Calculated properties

When (NH4)2Fe(C2O4)Cl3·2H2O in P21/m is calculated with r2SCAN with spin–orbit coupling, the orbital moments (spins along [1 0 0.86], Fe) is 0.024 μB and the orbital moments (spins along [−0.88 0 1], Fe) is 0.023 μB. When yttrium iron carbide (Y₃FeC₄) in No. 71 is calculated with r2SCAN with spin–orbit coupling, the orbital moments (spins along [0 0.04 1], Fe) is 0.061 μB and the orbital moments (spins along [0 1 −0.01], Fe) is 0.050 μB. We ran r2SCAN with spin–orbit coupling on yttrium cobalt arsenide (YCoAs₂) in No. 129 and found that its orbital moments (spins along c, Co) is 0.027 μB. When potassium iron chromium oxide (KFeCr₂O₈) in No. 12 is calculated with r2SCAN with spin–orbit coupling, the orbital moments (spins along [0.97 0 1], Fe) is 0.014 μB and the orbital moments (spins along b, Fe) is 0.013 μB. We ran r2SCAN with spin–orbit coupling on intermetallic Sc₄Co₂Ru in No. 166 and found that its orbital moments (spins along c, Co) is 0.042 μB and its orbital moments (spins along a, Co) is 0.036 μB. When millerite (nickel(II) sulfide) in No. 160 is calculated with r2SCAN with spin–orbit coupling, the orbital moments (spins along c, Ni) is 0.028 μB and the orbital moments (spins along a, Ni) is 0.037 μB. When CaCoZn3 in Cmcm is calculated with r2SCAN with spin–orbit coupling, the orbital moments (spins along b, Co) is 0.075 μB. When RaCr(AsO₄)₂ in No. 12 is calculated with r2SCAN with spin–orbit coupling, the orbital moments (spins along [1 −0.04 0.84], Cr) is -0.044 μB and the orbital moments (spins along [−0.79 −0.27 1], Cr) is -0.031 μB.